Task: estimate the transition-state theory on HSE06-D3(BJ)//r2SCAN+rVV10 result for the reaction O-H* + HfCl4 → O-HfCl3* + HCl at a full inhibitor layer of p-toluidine (bound by toluidine + OH* → C7H8N* + H2O; 4.2 per nm²) on a-HfO2 (6.7 OH/nm²) (1.19 nm² supercell, gas pressure 10 Pa) (remark: not checked against measurements; an unconfirmed saddle; one patch of a glass that a learned potential made; other bonds change too; with estimated vibrations).
Answer: lg(k/s⁻¹) for the reaction starting from the adsorbed state, 250 °C -2.7

Q: What does transition-state theory on rev-vdW-DF2//r2SCAN+rVV10 give for the reaction Ru(cymene)(chd) → Ru(cymene)* + chd* (Ru(cymene)(chd) = (1,3-cyclohexadiene)(p-cymene)ruthenium) at a full inhibitor layer of acetic acid (bound by AcOH → C2H3O2* + ½ H2; 5.6 per nm²) on bare TiN(100) (1.78 nm² cell, gas at 10 Pa) (remark: not checked against measurements; a surface atom is drawn up, over an unknown barrier; from a constrained structure, not a true saddle; its electronic state is in doubt; the final products' energy is unknown; the inhibitors move aside, over an unknown barrier; with estimated vibrations)?
A: The log10 of the net rate per site in s⁻¹ at 150 °C, for this reaction in the absence of competing ones is -79.2, the log10 of the net rate per site in s⁻¹ at 250 °C, for this reaction in the absence of competing ones is -64.5 and the log10 of the net rate per site in s⁻¹ at 350 °C, for this reaction in the absence of competing ones is -54.6.

Task: estimate the HSE06-D3(BJ)//r2SCAN+rVV10 result for the reaction Ru(tmm)(CO)3 → Ru(tmm)(CO)2* + CO (Ru(tmm)(CO)3 = tricarbonyl(trimethylenemethane)ruthenium) on OCH3-terminated α-cristobalite SiO2(101) (4.9 OCH3/nm²) (1.63 nm² supercell) (remark: r2SCAN+rVV10 missed its lab check on barriers).
Answer: energy barrier with respect to the adsorbed state 1.88 eV and transition-state energy relative to the separated reactants 1.37 eV

Task: estimate the rev-vdW-DF2//r2SCAN+rVV10 result for the reaction Mo(CO)6 → Mo(CO)5* + CO* on W(110)-(2×1)-O (0.5 ML, threefold hollow sites) (1.13 nm² supercell) (remark: r2SCAN+rVV10 missed its lab check on barriers; a bond of the adsorbed molecule is much longer than in the gas).
Answer: energy barrier with respect to the adsorbed state 0.27 eV